DFT results

reaction Ru(EtCp)(dmpd)* → Ru(EtCp)* + dmpd* on Ru(0001) precovered with 5.0 H per nm², 1.59 nm² cell, dmpd: 2,4-dimethylpentadienyl by harmonic transition-state theory on rev-vdW-DF2 (remark: this method missed its lab check on clean surfaces' barriers; the search may have missed a lower arrangement of the layer; DFT didn't follow the whole path; may be too fast, as any rise to the separated fragments isn't counted) => log10 k_f(200 °C) in s⁻¹ 6.3, log10 k_f(300 °C) in s⁻¹ 7.4, log10 k_f(400 °C) in s⁻¹ 8.3
CH3C(CH3)NH* → CH3C(CH3)N* + H* on Mo(321) by harmonic transition-state theory on rev-vdW-DF2 (remark: this method missed its lab check on barriers) => log10 k_f(200 °C) in s⁻¹ 6.1, log10 k_f(300 °C) in s⁻¹ 7.4, log10 k_f(400 °C) in s⁻¹ 8.2, log10 of the backward rate constant in site⁻¹ s⁻¹ at 300 °C and unit coverages -0.2, log10 of the reactive sticking coefficient at 300 °C 0.0